crystal  space group  system  functional  density of electronic states g(E) within roughly 0.2 eV on either side of the Fermi level [states/eV per atom]
AlCr4  I4/m  (110) facet, 18.1 Å thick film  r2SCAN  0.588
In4PAs3  R-3m  (11-20) surface, 9.9 Å film  LDA  0.457